Calculated properties

compound & symmetry & case & measured & functional & remark & result \\
\hline
Cu$_2$SiS$_2$Se & Imm2 & (010) surface plane, 11.0 Å film & - & vdW-DF-cx & - & ionization energy 4.60 eV \\
scheelite-type YVO$_4$ & I4$_1$/a & - & YVO4 (I41/amd): band gap = 3.5 eV (host of activated phosphor) & HSE06 & - & theoretical largest eigenvalue gap in the neighborhood of the Fermi level 4.534 eV; theoretical gap between the highest occupied and lowest unoccupied levels 4.534 eV \\
Co$_7$Ge$_3$Si & P3m1 & Co-site Fe (FeCo) (next to 6 Co, 2 Ge and 3 Si), 1 in 21 & - & r2SCAN & doubtful: the cells may differ in a second way, such as a distortion that only some of them made, so their differences needn't come from the stated change & mean density of states in a window of roughly ±0.4 eV centred on E$_F$ 0.687 states/eV per atom; spin polarization ratio near the Fermi energy -35.52 % \\
Al$_2$Se$_3$ & P3m1 & neutral Se vacancy (VSe) (site 2 of 3), 45-atom cell & undoped Al2Se3 (α): band gap = 3.1 eV & r²SCANh & - & theoretical largest eigenvalue gap in the neighborhood of the Fermi level 1.608 eV; theoretical gap between the highest occupied and lowest unoccupied levels 1.608 eV \\
TiCrAs & P$\bar{6}$2m & neutral Cr-on-As antisite (CrAs) (next to 3 Cr and 6 Ti), 27-atom cell & - & HSE12 & - & mean density of states in a window of roughly ±0.4 eV centred on E$_F$ 0.207 states/eV per atom \\
LaScPd5PtSi & Cm & - & - & r2SCAN & - & E$_f$ -0.90 eV atom⁻¹ \\
ScHf$_2$Pt$_2$ & P4/mbm & neutral Pt vacancy (VPt), 30-atom cell & - & revTPSS & - & mean density of states in a window of roughly ±0.4 eV centred on E$_F$ 1.027 states/eV per atom \\
Co$_2$P$_2$O$_7$ & P2$_1$/c & - & - & HISS & not the ground state & magnetization M 0.55 Bohr magnetons per atom \\
Ni$_2$AuIn$_4$ & - & (10$\bar{1}$1)-oriented film, about 7 Å thick (on the ordered crystal's own axes), with Sn for the outermost In & - & WC & - & theoretical E$_{gap}$ 0.00 eV \\
TaW & Fd$\bar{3}$m & (110) surface plane, 9.1 Å film & - & r²SCAN+SOC & - & mean density of states in a window of roughly ±0.2 eV centred on E$_F$ 0.807 states/eV per atom \\
La$_2$ScGe$_2$ & P4/mbm & (100) surface plane, 11.2 Å film & - & PBEsol & - & theoretical E$_{gap}$ 0.00 eV \\
Ga3AlP2Sb2 & Pmm2 & Hg substituting for Ga (site 2 of 3), 8.33% Hg & - & r²SCAN+D3(BJ) & - & theoretical largest eigenvalue gap in the neighborhood of the Fermi level 0.339 eV; theoretical gap between the highest occupied and lowest unoccupied levels 0.000 eV \\
V$_4$CrFe$_3$ & P4/mmm & neutral Fe vacancy (Vac$_{Fe}$) (8-fold site), 32-atom cell & - & LDA & - & mean density of states in a window of roughly ±0.4 eV centred on E$_F$ 1.256 states/eV per atom; spin polarization ratio near the Fermi energy 4.16 %; highest spin magnetic moment among all atomic sites 0.472 μB \\
AuAg & P$\bar{3}$m1 & (10$\bar{1}$1) surface plane, 9.6 Å film & - & LDA (VWN) & - & mean density of states in a window of roughly ±0.2 eV centred on E$_F$ 0.289 states/eV per atom \\
YNbSe$_4$ & C2/c & - & - & r2SCAN & - & average nearest-neighbor distance around Nb (CN = 6) 2.599 Å \\
Nb$_2$MoAl$_9$ & C2/m & - & - & PBEsol+DMFT & - & maximum long-time d-shell magnetic moment in the paramagnetic phase 0.400 μB; largest instantaneous d-shell magnetic moment 1.745 μB \\
CaPdF$_5$ & C2/c & - & - & PBEsol & - & E$_f$ -2.40 eV atom⁻¹ \\
GaAs & P4$_2$/mnm & (100) surface plane, 17.3 Å film & GaAs (F-43m): ionisation energy = 5.4 eV (single crystal, (100) face, 298 K, photoemission yield spectroscopy) & r2SCAN & - & ionization energy 5.28 eV \\
LiBaP & P6$_3$/mmc & - & - & r2SCAN & - & theoretical E$_{gap}$ 1.38 eV \\
V$_2$FePt$_3$ & - & (010)-oriented film, about 11 Å thick ({110} on the underlying tetragonal axes), with Pd for the outermost Pt & - & PBEsol & doubtful & mean density of states in a window of roughly ±0.2 eV centred on E$_F$ 1.080 states/eV per atom; spin polarization ratio near the Fermi energy -35.24 %; highest spin magnetic moment among all atomic sites 2.285 μB \\
Ag4Al3 & R3m & (11-20) surface, 7.3 Å film & - & r2SCAN & doubtful & mean density of states in a window of roughly ±0.2 eV centred on E$_F$ 0.349 states/eV per atom \\
Zr$_2$CoGe & P2$_1$/m & (001) surface plane, 13.7 Å film & - & r2SCAN & - & mean density of states in a window of roughly ±0.2 eV centred on E$_F$ 0.799 states/eV per atom \\
NiAl$_2$O$_4$ & I4$_1$/amd & - & - & MGGAC & - & mean density of states in a window of roughly ±0.4 eV centred on E$_F$ 0.429 states/eV per atom; spin polarization ratio near the Fermi energy -100 %; highest spin magnetic moment among all atomic sites 1.698 μB \\
Sr$_3$SSe$_2$ & P$\bar{3}$m1 & neutral Se-on-S antisite (SeS), 24-atom cell, from the pure elements & - & HSE06 & - & formation enthalpy 0.15 eV \\